The reaction 2 CH3SO3* → C2H6SO3* + SO3* at a full inhibitor layer of methanesulfonic acid (bound by MeSO3H → CH3SO3* + ½ H2; 5.6 per nm²) on bare TiN(100) slab (lateral cell area: 1.78 nm²) was studied in optB88-vdW//r2SCAN+rVV10 (remark: r2SCAN+rVV10 missed its lab check on layers' densities and losses), where its energy barrier equals 2.61 eV.
(cyclopentadienyl)indium adsorbed on a full inhibitor layer of (dimethylamino)trimethylsilane (bound by SiMe3(NMe2) + H* → SiC3H9* + C2H7N; 2.5 per nm²) on amorphous HfO2 film surface with an areal OH density of 6.7/nm² (lateral cell area: 1.19 nm²) was studied in transition-state theory on optB88-vdW//r2SCAN+rVV10 (remark: not checked against measurements; one patch of a glass that a learned potential made; with estimated vibrations), where its k_B T² d ln k_des/dT for molecular desorption at 250 °C equals 0.70 eV, its log10 of the rate constant for non-dissociative desorption in s⁻¹ at 150 °C equals 7.8, its log10 of the rate constant for non-dissociative desorption in s⁻¹ at 250 °C equals 9.4 and its log10 of the rate constant for non-dissociative desorption in s⁻¹ at 350 °C equals 10.5.